With r2SCAN molecular dynamics, we obtain for one impact of a neutral 50 eV Ar atom on clean (100) surface of silicon with buckled dimers in a p(2×2) arrangement (incident at 55° from the normal, on a line that passes 1.52 Å from Si 0.7 Å below the top and 1.34 Å from Si 1.4 Å below the top, slab at 0 K, depths below the host's highest atom, negative above it) (remark: one trajectory, not a mean) an instantaneous projectile kinetic energy (t = 26 fs) of 49.33 eV, an instantaneous projectile kinetic energy (t = 30.2 fs) of 47.72 eV, an instantaneous projectile kinetic energy (t = 48.4 fs) of 31.41 eV, an instantaneous projectile kinetic energy (t = 51.8 fs) of 15.88 eV, an instantaneous projectile kinetic energy (t = 98.7 fs) of 1.09 eV and an instantaneous projectile kinetic energy (t = 179.8 fs) of 1.06 eV.